1. Cd7BiSe8 (Cm), close pair: r2SCAN meta-GGA minimum Bi–Bi separation 5.588 Å